| compound | space group | case | theory | remark | substitution energy [eV] |
|---|---|---|---|---|---|
| Sr3CaAl8 | P3m1 | point defect La_Sr (next to 12 Al and 4 Sr), 1 in 9 | PET-MAD-S 1.6 (machine-learned potential) | - | -0.9 |
| InAl4P2As3 | Imm2 | Cd substituting for Al (site 1 of 4), 1 in 12 | HSE06 | doubtful: it includes the strain energy of another functional's geometry | 2.0 |
| Ba4Nb2O9 | P63/m | point defect Sr_Ba (site 3 of 3), 1 in 8 | PBEsol | - | -0.1 |
| Pb2SnS2Se | Pm | As substituting for S (site 4 of 4), 1 in 8 | r2SCAN+SOC | - | 1.4 |
| Al7P6As | Imm2 | point defect Sn_Al (site 1 of 4), 1 in 14 | PBEsol | - | 1.8 |
| Sn3Ge8Si | Cm | point defect As_Ge (site 8 of 8), 1 in 24 | PBEsol | doubtful | 0.2 |
| yavapaiite-type SrGeP2O8 | C2/m | point defect Pb_Ge, 1 in 4 | optB86b-vdW | doubtful: it includes the strain energy of another functional's geometry | 2.7 |
| Cu2ZnSnSe4 | I-42m | Bi substituting for Cu, 1 in 10 | HSE06 | doubtful | 3.0 |
| Cu2ZnGeTe4 | I-4 | Al substituting for Ge, 1 in 5 | vdW-DF3-opt1 | doubtful: it includes the strain energy of another functional's geometry | -1.1 |
| SrAu2Zn2 | Cmme | point defect Ga_Zn (4-fold site), 1 in 12 | WC | doubtful: it includes the strain energy of another functional's geometry | -0.4 |
| zircon-type LuVO4 | I41/amd | point defect Ir_V, 1 in 6 | optB88-vdW | doubtful: it includes the strain energy of another functional's geometry | 8.6 |
| GdVO4 | I41/amd | Lu substituting for Gd, 1 in 6 | HSE06 | - | 0.1 |
| Cs3KS2 | P-4m2 | point defect O_S, 1 in 8 | PBEsol | - | 0.4 |
| Gd2Ti2O7 pyrochlore | - | point defect Hf_Gd, 1 in 8 | vdW-DF2 | doubtful: it includes the strain energy of another functional's geometry | 0.9 |
| ScPdNiSi3 | C2/m | point defect Ag_Pd, 1 in 8 | r2SCAN+SOC | doubtful: it includes the strain energy of another functional's geometry | 1.6 |
| LiNbO3-type LiUO3 | - | point defect Pb_Li, 1 in 8 | r2SCAN | doubtful: it includes the strain energy of another functional's geometry | 4.4 |
| PtPd3Sb | C2/m | point defect Au_Pd (next to 6 Pd, 1 Pt and 5 Sb), 1 in 18 | r2SCAN | - | 0.7 |
| Hg4Zn2Se3Te3 | Pm | point defect S_Se (site 1 of 3), 1 in 6 | r2SCAN+D4 | - | 0.0 |
| TiPo | P63/mmc | point defect Sb_Po, 1 in 18 | r2SCAN | doubtful: the cells may differ in a second way, such as a distortion that only some of them made, so their differences needn't come from the stated change | -1.4 |
| TiCu2 | P6/mmm | point defect Mg_Ti, 1 in 9 | vdW-DF3-opt1 | - | 1.1 |
| Hf3Ge2 | P4/mbm | point defect Mo_Ge, 1 in 12 | PET-OMat-S (machine-learned potential) | - | 2.6 |
| TiO2(B) | - | point defect Bi_Ti (5-fold site), 1 in 12 | r2SCAN+rVV10 | doubtful: it includes the strain energy of another functional's geometry | 8.4 |
| MgRuAs | P4/nmm | point defect Co_Ru, 1 in 8 | PBEsol | - | 0.2 |
| HfPd3 | Pm-3m | Ti substituting for Hf, 1 in 8 | HSE06 | doubtful: the run may have ended in a false, metastable or unconverged electronic or spin state | 0.9 |
| La4MnOSe6 | P63mc | Hf substituting for La (site 1 of 2), 1 in 8 | HSE06 | doubtful: it includes the strain energy of another functional's geometry | 3.6 |
| Th5Pb4 | P63/mcm | point defect Bi_Pb (8-fold site), 1 in 16 | SCAN+rVV10 | doubtful: it includes the strain energy of another functional's geometry | -0.4 |
| Ca2Rh4NiB4 | Fmmm | point defect Cu_Rh (site 1 of 2), 1 in 12 | r2SCAN+rVV10 | doubtful: it includes the strain energy of another functional's geometry | 1.7 |
| La3BiO7 | Cmcm | point defect Ba_La (7-fold site), 1 in 12 | SevenNet-l3i5 (machine-learned potential) | - | 3.8 |
| YScPd4Sn2 | R-3m | point defect Sb_Sn, 1 in 8 | r2SCAN+SOC | doubtful: it includes the strain energy of another functional's geometry | 0.0 |
| TiPt4S3Se7 | P3m1 | P substituting for S (site 1 of 3), 1 in 9 | PET-MAD-S 1.6 (machine-learned potential) | doubtful: it includes the strain energy of another functional's geometry | 0.6 |
| Nb4O5 | P42/nmc | Sn substituting for Nb, 1 in 16 | mBEEF | doubtful: it includes the strain energy of another functional's geometry | 3.0 |
| Sr2RuZnO6 | C2/m | point defect Na_Sr, 1 in 8 | SevenNet-l3i5 (machine-learned potential) | - | 3.9 |